Calculated properties

Compound, Space group, System, Method, Remark, Result
Ag2CuIn, F-43m, -, HSEsol, -, calculated Eg 0.0 eV
Ba3Al2MoO9, P-3m1, 6 GPa, HSE, -, cell length a 5.502 Å; unit cell dimension c 6.762 Å; crystal density 6.612 g/cm^3; mean nearest-neighbour distance 2.057 Å; d_min(O–first shell) 1.860 Å; longest O bond length in the first coordination shell 2.080 Å
Ba3Ca3BiSb2H3, R32, -, r²SCAN, -, volume 29 Å3/atom
HfTiNbZn, P4mm, -, SevenNet-l3i5 (machine-learned potential), -, ΔEf -0.1 eV/atom
Sr2RuGa, R3m, 4.5 GPa, HSEsol, -, volume 28 Å3/atom
NaSnP, R3m, -, HLE17, -, hole conductivity effective mass (directional harmonic mean) 0.592 m_0
SrCaAg2, Fm-3m, -, GGA-PBEsol, without LO-TO splitting, highest Γ-point phonon frequency 164 cm⁻¹
CaLaNi, Cmcm, -, r²SCAN, without LO-TO splitting, highest Γ-point phonon frequency 163 cm⁻¹